DFT results

monoclinic Ba4 O12 Sr3 (space group C2/c, #15) / DFT-HSE06 / heat of formation -2.03 eV/atom
triclinic Gd1 O5 Si1 Ti1 (space group P-1, #2) / r2SCAN+U / heat of formation -3.43 eV/atom